Simulation summary

Within r2SCAN meta-GGA, TaNbC₂ in R3̄m is found to have an a of 3.164 Å, a cell parameter along the c axis of 31.00 Å, a crystal density of 11.04 g/cm^3, a ⟨dNN⟩ of 2.230 Å and a minimum distance between any two atoms of 2.221 Å.
BaSrZr₂O₆ in Amm2 was studied in DFT (PBE) (remark: doubtful), where its cell parameter along the c axis equals 8.406 Å.
The (001) surface of monoclinic HfO2 in P21/c (10.6 Å film) was studied in DFT (PBE), where its ⟨dNN⟩ equals 2.005 Å, its geometric slab thickness excluding atomic radii equals 10.03 Å and its minimum distance between any two atoms equals 1.974 Å.
The (11-20) surface of Al5P3As2 in R3m (5.9 Å film) was studied in HSE06 hybrid DFT (remark: doubtful: the step to a band edge, which was taken from another method's bands, may not hold here), where its calculated direct band gap equals 0.991 eV.